formula; system; functional; remark; shortest Cl–Nb separation, defect charge +7 [Å]
α-niobium dioxide; Cl interstitial defect; r2SCAN; "the guest may have taken a host atom's site; this charge state isn't settled"; 2.42